DFT results

[HSE06 ΔSCF on r2SCAN+rVV10 geometries] hydroxylated (-111) surface of monoclinic HfO2 with 2.3 terminal and 2.3 bridging OH groups per nm², surface O atom (bonded to 3 Hf, and to W of the adsorbate; 1.4 Å below the adsorbate-free surface's top heavy atom) beside the adsorbed product of the step O-W(NtBu)2(NMe2)* + H2O → O-W(NtBu)2(OH)* + HNMe2 (earlier: W(NtBu)2(NMe2)2 binds at O-H and loses NMe2 as HNMe2), coverage 0.76 per nm² (remark: its lab check passed, but had no case like this; the product may have lower forms): O 1s binding energy (referenced to the vacuum level of the adsorbate-free surface, calibrated to one measured line) = 535.38 eV, O 1s chemical shift referenced to the substrate's own O 1s line = 0.19 eV
[HSE06 ΔSCF on r2SCAN+rVV10 geometries] hydroxylated w-ZnO(0001) with a bridging OH coverage of 5.6 nm⁻², surface O atom (bonded to 3 Zn, and to In of the adsorbate; level with the adsorbate-free surface's top heavy atom) beside the adsorbed product of the step O-H* + InCp → O-In* + CpH, coverage 0.92 per nm² (remark: its lab check passed, but had no case like this; the slab has an unscreened polarization field; the slab's own field lowers the top's lines by roughly 0.2 eV against the substrate's; the product may have lower forms): O 1s binding energy (referenced to the vacuum level of the adsorbate-free surface, calibrated to one measured line) = 532.24 eV, O 1s chemical shift referenced to the substrate's own O 1s line = -0.88 eV
[r2SCAN ΔSCF on r2SCAN+rVV10 geometries] non-crystalline Al2O3 carrying 7.2 OH per nm² of surface, surface O atom (bonded to 3 Al, and to Ti of the adsorbate; 1.8 Å below the adsorbate-free surface's top heavy atom) beside intact adsorbed Ti(OiPr)4, coverage 0.45 per nm² (remark: its lab check passed, but had no case like this; one small patch, and a learned potential made the glass; the surface is metastable, as it has a lower form; a bond of the surface opens): O 1s binding energy (referenced to the vacuum level of the adsorbate-free surface, calibrated to one measured line) = 536.29 eV, O 1s chemical shift referenced to the substrate's own O 1s line = 0.26 eV, O 1s XPS shift due to initial-state effects, measured from the substrate's own peak = 0.47 eV, final-state contribution to the O 1s core-level shift relative to the substrate peak = -0.21 eV
[PBEsol ΔSCF on r2SCAN+rVV10 geometries] hydroxylated α-cristobalite SiO2(101) (single silanols, 4.9 OH/nm²), surface O atom (bonded to H and Si, and to Ta of the adsorbate; donating an H bond to O; 0.1 Å above the adsorbate-free surface's top heavy atom) beside intact adsorbed TaI5, coverage 0.61 per nm² (remark: its lab check passed, but had no case like this): O 1s binding energy (referenced to the vacuum level of the adsorbate-free surface, calibrated to one measured line) = 539.08 eV, O 1s chemical shift referenced to the substrate's own O 1s line = 1.13 eV
[HSE06 ΔSCF on r2SCAN+rVV10 geometries] ZrO2(-111) (monoclinic, hydroxylated, bridging OH at 4.5 nm⁻²), surface O atom (bonded to H and 2 Zr; donating an H bond to Cl; 0.3 Å below the adsorbate-free surface's top heavy atom) beside intact adsorbed BCl3, coverage 0.75 per nm² (remark: its lab check passed, but had no case like this; a bond of the surface opens): O 1s binding energy (referenced to the vacuum level of the adsorbate-free surface, calibrated to one measured line) = 535.58 eV, O 1s chemical shift referenced to the substrate's own O 1s line = 0.94 eV
[r2SCAN ΔSCF on r2SCAN+rVV10 geometries] hydroxylated hexagonal La2O3(0001) with a surface OH concentration of 10.0 × 10¹⁴ cm⁻², surface O atom (bonded to H and 2 La; accepting an H bond from O; level with the adsorbate-free surface's top heavy atom) beside the adsorbed product of the step O-H* + O-AlEt2* → (O)2AlEt* + C2H6 (earlier: AlEt3 monomer binds at O-H and loses Et as C2H6), coverage 0.83 per nm² (remark: its lab check passed, but had no case like this; one of several forms of this termination; the surface is metastable, as it has a lower form; the product may have lower forms; a little less sure, as it converged slowly): O 1s binding energy (referenced to the vacuum level of the adsorbate-free surface, calibrated to one measured line) = 534.26 eV